First-principles data

Within r2SCAN meta-GGA, TiRhAu2 in P4/nmm, No. 129 is found to have an average interband contribution to Im(ε) in the 800–2500 nm range of 32.
SrIrGe3 in I4mm was studied in r2SCAN meta-GGA, where its calculated band-gap energy (incl. SOC) equals 0.00 eV.
TaRuPd2 in P4/mmm, No. 123 was studied in r2SCAN meta-GGA, where its color coordinate L* equals 84, its a* equals -1, its CIELAB b* equals 2 and its CIE 1976 a,b chroma equals 2.
Ba2MnS3 in Cmcm, No. 63 was studied in HSE06 hybrid DFT, where its calculated bandgap energy equals 2.63 eV.
Within r2SCAN+SOC, Al2(SO4)(OH)3Cl·6H2O in C2/c, No. 15 is found to have a spin-splitting energy ΔE (VB) of 0.00 meV, a spin-splitting parameter α of the valence band of 0.00 eV Å, a conduction-band spin splitting Δc of 0.00 meV and a CB spin-splitting coefficient α of 0.00 eV Å.
Ba2SrCaSe4 in P2/m, No. 10 was studied in r2SCAN+rVV10, where its VB1–VB2 splitting equals 0.00 eV.
HfP2O7 in Pnnm was studied in r2SCAN meta-GGA, where its m*h,∥c equals 1.7 m₀, its hole effective mass along b equals 3.2 m₀ and its effective hole mass parallel to a equals 6.7 m₀.
HfGeAs in P4/nmm, No. 129 was studied in r2SCAN meta-GGA, where its interband part of Im ε(ω) at a photon energy of 3 eV equals 15 and its interband part of Im ε(ω) at a photon energy of 5 eV equals 16.
LaY2Pd in Pnma, No. 62 was studied in r2SCAN meta-GGA, where its enthalpy of formation equals -0.46 eV per atom.
Ag7Te6F31 in P1, No. 1 was studied in r2SCAN meta-GGA, where its energy above the convex hull equals 5 meV per atom, its cohesive energy Ec equals 3.31 eV per atom, its crystallographic density Dx equals 5.37 g/cm3 and its formation energy E_f calculated with spin–orbit coupling (SOC) equals -1.909 eV per atom.
K2Na4Fe2O5 in P42/mnm, No. 136 was studied in r2SCAN+U, where its magnetic moment per atom equals 0.00 μB per atom.
BeCr2PaO6 in P1, No. 1 was studied in r2SCAN+U, where its magnetic moment per atom equals 0.00 μB per atom.